First-principles data

At the transition-state theory on PBEsol with r2SCAN+rVV10's prefactor level, a hydrogen adatom on copper (111) (remark: the same calculation in r2SCAN+rVV10 missed its lab check on barriers; only a scale, as the barrier is under 3 kT) shows a rate constant k_hop(400 °C) per path, easiest direction of 1.4e+12 s⁻¹.
At the transition-state theory on RPBE with PBEsol's prefactor level, a single Cu adatom on Mo(110) with Co in a quarter of its top layer (remark: not checked against measurements; the added element's arrangement is assumed) shows a rate constant k_hop(25 °C) per path, easiest direction of 2e+06 s⁻¹, a rate constant k_hop(100 °C) per path, easiest direction of 3.4e+07 s⁻¹, a rate constant k_hop(250 °C) per path, easiest direction of 8.8e+08 s⁻¹ and a rate constant k_hop(400 °C) per path, easiest direction of 5.3e+09 s⁻¹.
According to transition-state theory on RPBE, a single Mo adatom on C-covered Ru(0001) (θ_C = 0.25 ML) (remark: not checked against measurements; the added element's arrangement is assumed; the prefactor is assumed, and may be tenfold off) has a rate constant k_hop(25 °C) per path, easiest direction of 7700 s⁻¹, a rate constant k_hop(100 °C) per path, easiest direction of 590000 s⁻¹, a rate constant k_hop(250 °C) per path, easiest direction of 9.1e+07 s⁻¹ and a rate constant k_hop(400 °C) per path, easiest direction of 1.6e+09 s⁻¹.
According to transition-state theory on PBEsol with r2SCAN+rVV10's prefactor, a single Ru adatom on two layers of pseudomorphic Mo on W(110) (remark: not checked against measurements; the added element's arrangement is assumed) has a rate constant k_hop(25 °C) per path, easiest direction of 0.35 s⁻¹, a rate constant k_hop(100 °C) per path, easiest direction of 130 s⁻¹, a rate constant k_hop(250 °C) per path, easiest direction of 100000 s⁻¹ and a rate constant k_hop(400 °C) per path, easiest direction of 4.3e+06 s⁻¹.